Simulation summary

crystal; system; method; remark; result
amorphous HfO2 with 6.7×10¹⁴ OH/cm²; reaction O-H* + GeCl4 → O-GeCl3* + HCl, at a gas pressure of 10 Pa, in a 1.19 nm² simulation cell; transition-state theory on HSE06-D3(BJ)//r2SCAN+rVV10; "not checked against measurements; one patch of a glass that a learned potential made"; "Arrhenius activation energy of desorption of the gaseous product (250 °C) 0.30 eV; log10 of the rate constant of desorption of the gaseous product in s⁻¹ (250 °C) 11.6"
amorphous WO3 with 4.1 OH/nm² (model of the native oxide on W); "reaction O-H* + MoCl5 → O-MoCl4* + HCl at a full inhibitor layer of trimethoxy(propyl)silane (bound by Si(nPr)(OMe)3 + H* → SiC5H13O2* + CH4O; 2.0 per nm²), at a gas pressure of 10 Pa, in a 1.46 nm² simulation cell"; transition-state theory on optB88-vdW//r2SCAN+rVV10; "not checked against measurements; a surface atom is drawn up, over an unknown barrier; one patch of a glass that a learned potential made; with estimated vibrations"; "Arrhenius activation energy of desorption of the gaseous product (400 °C) 0.65 eV; log10 of the rate constant of desorption of the gaseous product in s⁻¹ (400 °C) 9.9"
amorphous Al2O3 with 7.2×10¹⁴ OH/cm²; reaction O-H* + SiMe3(NMe2) → O-SiMe3* + HNMe2 (SiMe3(NMe2) = (dimethylamino)trimethylsilane), at a gas pressure of 10 Pa, in a 1.11 nm² simulation cell; transition-state theory on HSE06-D3(BJ)//r2SCAN+rVV10; "not checked against measurements; one patch of a glass that a learned potential made; the slab has a lower form"; "Arrhenius activation energy of desorption of the gaseous product (250 °C) 0.74 eV; log10 of the rate constant of desorption of the gaseous product in s⁻¹ (250 °C) 10.1"
bare Mo(110); "reaction [O]* + Mo(cht)(CO)3 → [O]Mo(cht)(CO)2* + CO (Mo(cht)(CO)3 = tricarbonyl(cycloheptatriene)molybdenum) at a full inhibitor layer of acetic acid (bound by AcOH → C2H3O* + O* + ½ H2; 3.9 per nm²), 1.54 nm² cell, gas at 10 Pa"; transition-state theory on r2SCAN+rVV10; "not checked against measurements; a spectator ligand has slipped on or left its metal; with estimated vibrations"; "Arrhenius activation energy of desorption of the gaseous product (250 °C) 1.13 eV; log10 of the prefactor of desorption of the gaseous product in s⁻¹ (250 °C) 18.0; log10 of the rate constant of desorption of the gaseous product in s⁻¹ (250 °C) 7.1"
amorphous Si2N2O functionalized with NH2 at 1.7/nm², OH at 3.4/nm² and NH at 3.4/nm²; reaction O-H* + RuCp2 → O-Ru(C5H5)* + CpH (RuCp2 = bis(cyclopentadienyl)ruthenium), at a gas pressure of 10 Pa, in a 1.18 nm² simulation cell; transition-state theory on r2SCAN+rVV10; "not checked against measurements; its edge-sharing tetrahedra may be unusually reactive; one patch of a glass that a learned potential made; the slab has a lower form"; "Arrhenius activation energy of desorption of the gaseous product (250 °C) 1.62 eV; log10 of the prefactor of desorption of the gaseous product in s⁻¹ (250 °C) 18.9; log10 of the rate constant of desorption of the gaseous product in s⁻¹ (250 °C) 3.3"
disordered RuO2/Ru(0001) with 3.8 OH nm⁻², a stand-in for ruthenium's native oxide; reaction O-H* + HfCpCl3 → O-HfCl3* + CpH (HfCpCl3 = trichloro(cyclopentadienyl)hafnium), at a gas pressure of 10 Pa, in a 1.57 nm² simulation cell; transition-state theory on optB88-vdW//r2SCAN+rVV10; "not checked against measurements; its electronic state is in doubt; one patch of a glass that a learned potential made"; "Arrhenius activation energy of desorption of the gaseous product (250 °C) 0.77 eV; log10 of the rate constant of desorption of the gaseous product in s⁻¹ (250 °C) 9.4"
bare TiSi2 (C54) (001); "reaction C2H5O* → C2H4 + OH* at a full inhibitor layer of ethanol (bound by EtOH → C2H5O* + H*; 5.1 per nm²), 1.57 nm² of surface per supercell"; transition-state theory on rev-vdW-DF2//r2SCAN+rVV10; "r2SCAN+rVV10 missed its lab check on layers' densities and losses; the slab has a lower form"; "Arrhenius activation energy of desorption of the gaseous product (250 °C) 0.24 eV; log10 of the rate constant of desorption of the gaseous product in s⁻¹ (250 °C) 12.8"
Cu2O(100) with 5.6 bridging OH per nm² (a model of copper's native oxide), carrying the product of O-H* + CoCp2 → O-Co(C5H5)* + CpH; reaction Co(C5H5)* + H2 → CoH* + CpH, 1.43 nm² cell, gas at 10 Pa; transition-state theory on rev-vdW-DF2//r2SCAN+rVV10; "not checked against measurements; its electronic state is in doubt; the precursor's own reaction is doubtful"; "Arrhenius activation energy of desorption of the gaseous product (250 °C) 1.78 eV; log10 of the rate constant of desorption of the gaseous product in s⁻¹ (250 °C) 1.1"
hydroxylated monoclinic ZrO2(-111), with 4.5 bridging OH per nm², carrying the product of O-H* + Mo(NMe2)4 → O-Mo(NMe2)3* + HNMe2; reaction Mo(NMe2)3* + H2 → MoH(NMe2)2* + HNMe2 (with further changes of bonds), at a gas pressure of 10 Pa, in a 1.33 nm² simulation cell; transition-state theory on optB88-vdW//r2SCAN+rVV10; "not checked against measurements; a structure isn't fully relaxed; other bonds change too; the precursor's own reaction is doubtful"; "Arrhenius activation energy of desorption of the gaseous product (250 °C) 0.50 eV; log10 of the rate constant of desorption of the gaseous product in s⁻¹ (250 °C) 12.8"
amorphous Si3N4 with surface densities of 4.3 NH2 and 4.3 NH per nm²; "reaction N-H* + HfCl4 → N-HfCl3* + HCl at a full inhibitor layer of (3-aminopropyl)triethoxysilane (bound by APTES → SiC9H22NO3* + H*; 1.7 per nm²), less one molecule per cell,, at a gas pressure of 10 Pa, in a 1.16 nm² simulation cell"; transition-state theory on r2SCAN+rVV10; "not checked against measurements; its edge-sharing tetrahedra may be unusually reactive; one patch of a glass that a learned potential made; the separated products may be too high; the slab has a lower form; with estimated vibrations"; "Arrhenius activation energy of desorption of the gaseous product (250 °C) 0.66 eV; log10 of the prefactor of desorption of the gaseous product in s⁻¹ (250 °C) 15.8; log10 of the rate constant of desorption of the gaseous product in s⁻¹ (250 °C) 9.4"
OH-terminated a-MoO3 (4.1 OH/nm²) as a model for molybdenum native oxide; "reaction O-H* + Ru(EtCp)2 → O-Ru(EtCp)* + EtCpH (Ru(EtCp)2 = bis(ethylcyclopentadienyl)ruthenium) at a full inhibitor layer of acetic acid (bound by AcOH + OH* → C2H3O2* + H2O; 4.1 per nm²), less one molecule per cell,, at a gas pressure of 10 Pa, in a 1.46 nm² simulation cell"; transition-state theory on HSE06-D3(BJ)//r2SCAN+rVV10; "not checked against measurements; one patch of a glass that a learned potential made; the reference layer relaxed to a lower form; with estimated vibrations"; "Arrhenius activation energy of desorption of the gaseous product (250 °C) 1.36 eV; log10 of the rate constant of desorption of the gaseous product in s⁻¹ (250 °C) 5.5"
amorphous SiO2 with 4.1 OH per nm²; reaction O-H* + Cu(hfac)2 → O-Cu(hfac)* + Hhfac (Cu(hfac)2 = bis(hexafluoroacetylacetonato)copper), 2.90 nm² cell, gas at 10 Pa; transition-state theory on r2SCAN+rVV10; "not checked against measurements; one patch of a glass that a learned potential made; the slab has a lower form"; "Arrhenius activation energy of desorption of the gaseous product (250 °C) 0.59 eV; log10 of the prefactor of desorption of the gaseous product in s⁻¹ (250 °C) 18.4; log10 of the rate constant of desorption of the gaseous product in s⁻¹ (250 °C) 12.6"
Cu (111), bare; "reaction C6H9* + H2O → BuCCH + OH* at a full inhibitor layer of 1-hexyne (bound by BuCCH → C6H9* + ½ H2; 6.1 per nm²), at a gas pressure of 10 Pa, in a 1.48 nm² simulation cell"; transition-state theory on optB88-vdW//r2SCAN+rVV10; "r2SCAN+rVV10 missed its lab check on layers' densities and losses; other bonds change too"; "Arrhenius activation energy of desorption of the gaseous product (250 °C) 1.29 eV; log10 of the rate constant of desorption of the gaseous product in s⁻¹ (250 °C) 7.4"
W (110), bare; "reaction [C2H6N]* + WF6 → F* + [C2H6N]WF5 at a full inhibitor layer of bis(dimethylamino)dimethylsilane (bound by SiMe2(NMe2)2 → SiC4H12N* + C2H6N*; 1.3 per nm²), at a gas pressure of 10 Pa, in a 1.48 nm² simulation cell"; transition-state theory on rev-vdW-DF2//r2SCAN+rVV10; "not checked against measurements; other bonds change too; with estimated vibrations"; "Arrhenius activation energy of desorption of the gaseous product (400 °C) 0.89 eV; log10 of the rate constant of desorption of the gaseous product in s⁻¹ (400 °C) 12.9"
Si(100)-(2×1), with one H on each dimer atom, carrying the product of Si-H* + Ru(dmpd)2 → Si-Ru(dmpd)* + Hdmpd (with further changes of bonds); reaction RuH(dmpd)* + H2 → RuH2* + Hdmpd, at a gas pressure of 10 Pa, in a 1.18 nm² simulation cell; transition-state theory on r2SCAN+rVV10; "not checked against measurements; other bonds change too; the precursor's own reaction is doubtful"; "Arrhenius activation energy of desorption of the gaseous product (250 °C) 1.66 eV; log10 of the prefactor of desorption of the gaseous product in s⁻¹ (250 °C) 19.8; log10 of the rate constant of desorption of the gaseous product in s⁻¹ (250 °C) 3.8"
Ru (0001), bare; "reaction [C4H10O3P]H* + HfCl4 → [C4H10O3P]HfCl3* + HCl at a full inhibitor layer of butylphosphonic acid (bound by BuPO3H2 → PC4H10O3* + ½ H2; 5.7 per nm²), less one molecule per cell,, at a gas pressure of 10 Pa, in a 1.57 nm² simulation cell"; transition-state theory on optB88-vdW//r2SCAN+rVV10; "not checked against measurements; the reference layer relaxed to a lower form; with estimated vibrations"; "Arrhenius activation energy of desorption of the gaseous product (250 °C) 0.35 eV; log10 of the rate constant of desorption of the gaseous product in s⁻¹ (250 °C) 12.2"
hydroxylated hexagonal La2O3(0001), with 10.0 OH per nm²; "reaction [C6H6N]* + MoCl5 → Cl* + [C6H6N]MoCl4 at a full inhibitor layer of aniline (bound by aniline + OH* → C6H6N* + H2O; 3.3 per nm²), 1.20 nm² cell, gas at 10 Pa"; transition-state theory on r2SCAN+rVV10; "not checked against measurements; other bonds change too; the slab has a lower form; the surface has many forms, and lower ones may exist; with estimated vibrations"; "Arrhenius activation energy of desorption of the gaseous product (400 °C) 0.95 eV; log10 of the prefactor of desorption of the gaseous product in s⁻¹ (400 °C) 19.8; log10 of the rate constant of desorption of the gaseous product in s⁻¹ (400 °C) 12.7"
wurtzite-type CoO(0001) surface with a bridging OH coverage of 5.7 nm⁻² (model of the native oxide of Co); "reaction Ru(tmm)(CO)3 → C7H5O3Ru* + H* (by C-H scission, and then H2O leaves to the gas; Ru(tmm)(CO)3 = tricarbonyl(trimethylenemethane)ruthenium) at a full inhibitor layer of aniline (bound by aniline + OH* → C6H6N* + H2O; 3.6 per nm²), less one molecule per cell,, at a gas pressure of 10 Pa, in a 1.40 nm² simulation cell"; transition-state theory on r2SCAN+rVV10; "not checked against measurements; other bonds change too; with estimated vibrations"; "Arrhenius activation energy of desorption of the gaseous product (250 °C) 0.61 eV; log10 of the prefactor of desorption of the gaseous product in s⁻¹ (250 °C) 16.8; log10 of the rate constant of desorption of the gaseous product in s⁻¹ (250 °C) 10.9"